Simulation summary

Re₃NbSe₆Te₂ in P3m1
functional: OFR2
remark: doubtful: it includes the strain energy of another functional's geometry
formation energy: -0.3 eV/atom

PbPd₅P in P4/mmm
functional: PBEsol
volume: 16 Å³/atom

AlNiBa₂ in R3m
functional: HISS
volume: 38 Å³/atom

ordered Cd₀.₈Hg₀.₂S₀.₂Te₀.₈ in R3m
functional: r2SCAN+SOC
volume: 33 Å³/atom

Ga3Al3P4N2 in P3m1
functional: r2SCAN+D4
calculated band gap: 0.3 eV

GaZn₂AgO₄ in Ama2
functional: r²SCAN
reflectance at 589 nm: 12.63 %
refractive index at 589 nm: 2.028
extinction coefficient at 589 nm: 0.341
refractive index at 193 nm: 2.011
extinction coefficient at 193 nm: 0.594

TiAu8 in I4/mmm
functional: MACE-MPA-0 (machine-learned potential)
lowest optical phonon at the zone centre (negative if imaginary): 44.44 cm⁻¹

Co₂TiSc in P4/mmm
functional: OFR2
formation energy: -0.4 eV/atom